Calculated properties

Compound & Symmetry & Case & observed & Method & Result \\
\hline
strontiofluorite (SrF$_2$) & - & (1 1 0) face, 16.3 Å thick & SrF2 (Fm-3m): ionisation energy = 10.96 eV (printed as work function, Fermi energy plus half the gap) & r²SCAN & ionization energy 6.81 eV \\
ordered W$_{0.5}$Mo$_{0.5}$O$_3$ & Pmn2$_1$, #31 & - & - & vdW-DF2 & mean electron effective mass 0.86 m_e \\